DFT results

According to harmonic transition-state theory on RPBE//rev-vdW-DF2, the reaction Ni(Me-amd)2* + H* → Ni(Me-amd)* + HMe-amd* on Al-terminated NiAl(100) (HMe-amd: N,N'-dimethylacetamidine, Me-amd: N,N'-dimethylacetamidinate) (remark: a lower path, on which other bonds change too, may exist; the barrier may be far too high, as the path may not begin at the reactant's lowest pose) has a log10 k_fwd (s⁻¹ per site, unit coverages) at 200 °C of -4.1, a log10 k_fwd (s⁻¹ per site, unit coverages) at 300 °C of -1.1, a log10 k_fwd (s⁻¹ per site, unit coverages) at 400 °C of 0.9 and a log10 of the backward rate constant in site⁻¹ s⁻¹ at 300 °C and unit coverages of -5.1.